r2SCAN meta-GGA predicts that monoclinic Er10Ru10C19 (#8) has an electronic DOS at the Fermi energy of 0.34 per eV per atom.
r2SCAN meta-GGA gives orthorhombic La6Co2Sb (#71) an electronic DOS at the Fermi energy of 0.83 per eV per atom.
r2SCAN meta-GGA gives monoclinic Y2NbC2 (#15) an electronic DOS at the Fermi energy of 0.41 per eV per atom.
r2SCAN meta-GGA predicts that AuGa2 (Fm-3m) has an electronic DOS at the Fermi energy of 0.28 per eV per atom.
r2SCAN meta-GGA predicts that Zr4Zn2In (Cc) has an electronic DOS at the Fermi energy of 0.61 per eV per atom.
r2SCAN meta-GGA gives orthorhombic La11Rh4Ga9 (#65) an electronic DOS at the Fermi energy of 0.71 per eV per atom.
r2SCAN meta-GGA gives orthorhombic Sr2Ir2ZnGa (#72) an electronic DOS at the Fermi energy of 0.21 per eV per atom.
r2SCAN meta-GGA predicts that monoclinic CaMg9Ga3 (#12) has an electronic DOS at the Fermi energy of 0.42 per eV per atom.
r2SCAN meta-GGA gives rhombohedral Mg3Pd2Ga7 (#166) an electronic DOS at the Fermi energy of 0.34 per eV per atom.
r2SCAN meta-GGA gives tetragonal Ti4Ni15Ga (#123) an electronic DOS at the Fermi energy of 0.27 per eV per atom.
r2SCAN meta-GGA gives hexagonal Ba3LaTc2O9 (#194) an electronic DOS at the Fermi energy of 0.44 per eV per atom.
r2SCAN meta-GGA gives tetragonal La4YMg (#123) an electronic DOS at the Fermi energy of 0.89 per eV per atom.
r2SCAN meta-GGA predicts that trigonal CaMgCo2Ge2 (#164) has an electronic DOS at the Fermi energy of 0.47 per eV per atom.
r2SCAN meta-GGA gives hexagonal Mn6ZnP4 (#187) an electronic DOS at the Fermi energy of 0.49 per eV per atom.
r2SCAN meta-GGA predicts that Sc2Pd3Cu4 (C2/m) has an electronic DOS at the Fermi energy of 0.48 per eV per atom.
r2SCAN meta-GGA predicts that cubic ordered Hf0.125Ti0.875N (#225) has an electronic DOS at the Fermi energy of 0.43 per eV per atom.
r2SCAN meta-GGA gives CuNiSe4 (C2/m) an electronic DOS at the Fermi energy of 0.38 per eV per atom.
r2SCAN meta-GGA gives rhombohedral AgBi2PdO6 (#146) an electronic DOS at the Fermi energy of 0.20 per eV per atom.
r2SCAN+rVV10 gives monoclinic CsK2OsBr8 (#10) an electronic DOS at the Fermi energy of 0.13 per eV per atom.
r2SCAN+rVV10 predicts that trigonal AuSb2 (#164) has an electronic DOS at the Fermi energy of 0.50 per eV per atom.
r2SCAN meta-GGA gives monoclinic Sc5SeS5 (#12) an electronic DOS at the Fermi energy of 0.37 per eV per atom.
r2SCAN meta-GGA predicts that tetragonal Sc2TaRu5Si2 (#127) has an electronic DOS at the Fermi energy of 0.42 per eV per atom.
r2SCAN meta-GGA predicts that Au2Zn2Al (Cmc21) has an electronic DOS at the Fermi energy of 0.20 per eV per atom.
r2SCAN meta-GGA predicts that Co2MnSi (P4/mmm) has an electronic DOS at the Fermi energy of 0.31 per eV per atom.
r2SCAN meta-GGA gives tetragonal Hf3Ge (#82) an electronic DOS at the Fermi energy of 0.78 per eV per atom.
r2SCAN meta-GGA predicts that tetragonal YIn2F4 (#139) has an electronic DOS at the Fermi energy of 0.11 per eV per atom.
r2SCAN meta-GGA predicts that AgIrCl2F4 (C2/m) has an electronic DOS at the Fermi energy of 0.38 per eV per atom.
r2SCAN meta-GGA gives orthorhombic LaCoAg (#51) an electronic DOS at the Fermi energy of 0.55 per eV per atom.
r2SCAN+rVV10 predicts that rhombohedral KCd4As3 (#166) has an electronic DOS at the Fermi energy of 0.010 per eV per atom.
r2SCAN+rVV10 gives rhombohedral Bi2SbTe (#166) an electronic DOS at the Fermi energy of 0.73 per eV per atom.
r2SCAN meta-GGA predicts that tetragonal Ca2GaSn2 (#127) has an electronic DOS at the Fermi energy of 0.43 per eV per atom.
r2SCAN meta-GGA predicts that LaMg15 (P-6m2) has an electronic DOS at the Fermi energy of 0.43 per eV per atom.